Computed values

r²SCAN predicts that rhombohedral Li2PdH [R-3m, No. 166] has a r2SCAN square-wire resistivity ρ (w = 8 nm, T = 300 K) of 11.3 uOhm cm.
optB86b-vdW predicts that tetragonal BaIr2P2 [I4/mmm, No. 139] has a theoretical band gap of 0.00 eV.
PBEsol gives hexagonal Ba2Mo3As3 [P-6m2, No. 187] a current spin polarization P (majority minus minority) of 0.0 % and a ratio of the largest to the intermediate principal plasma frequency of 2.6.
PBEsol gives hexagonal Li3BaCd2 [P6/mmm, No. 191] (wavelength: 555, thickness: 10) an a* of 3, a b* color value (+ yellow, − blue) of -2, a metric chroma (C*) of 3, an integrated solar absorptance A_sol of an optically flat surface of 26 %, a daylight transmittance at a film thickness of 10 nm of 43 % and a width of the energy window where the principal components of Re ε differ in sign of 0.00 eV.
r2SCAN, from the optical spectrum predicts that orthorhombic SrSn4 [Cmcm, No. 63] has an intraband plasma frequency of 5.47 eV.
r²SCAN gives orthorhombic Ca5Ti2As6 [Pbam, No. 55] (gap: own, wavelength: 589, thickness: 500) a theoretical absorption onset relative to the band gap of 0.15 eV, a theoretical Kane energy parameter of the lowest vertical band-to-band transition of 0.00 eV, a refractive index at 589 nm of 3.85 and an optical birefringence at 589 nm of 1.166.
HSE06 predicts that rhombohedral Na2SrBe2H8 [R-3m, No. 166] has a theoretical band gap of 5.33 eV.
r2SCAN+rVV10 predicts that HfP2S7 [C2] has a theoretical direct band gap of 1.90 eV.
r²SCAN predicts that tetragonal KAgBr2 [P4/mmm, No. 123] has a magnetization M of 0.00 μB per atom.
r²SCAN gives orthorhombic Cu3VTe2S2 [Cmm2, No. 35] an atomic volume of 22.5 Å^3/atom.
a learned potential, Reuss's bound at 300 K, on a structure that the potential relaxed and DFT didn't predicts that rhombohedral MoZn9 [R3m, No. 160] has a KR (300 K, MLIP) of 88.5 GPa.
r2SCAN+rVV10 predicts that monoclinic Zn(NH3)CN2 [P2_1/c, No. 14] has an atomic volume of 10.2 Å^3/atom.